Compound  Space group  Theory  Result
hexagonal ordered CsW1.5Mo1.5Se1.5S1.5  P-6, #174  G0W0 with spin-orbit coupling  computed band gap 0.44 eV
cubic Ti6OsSi  Pm-3, #200  r²SCAN  net moment 0.50 μB/atom